First-principles data

Q: What does HSE06 hybrid DFT give for a Rh atom occupying a Ga lattice site in tetragonal ordered Ga0.5Al0.5Sb (space group P-4m2) (an ordered alloy)?
A: The dNN(Rh–Sb) at q = +1 is 2.55 Å, the off-center displacement of Rh (charge state +1) is 0.10 Å, the dNN(Rh–Sb) at q = 0 is 2.54 Å, the off-center displacement of Rh (charge state 0) is 0.27 Å, the dNN(Rh–Sb) at q = -1 is 2.59 Å and the off-center displacement of Rh (charge state -1) is 0.04 Å.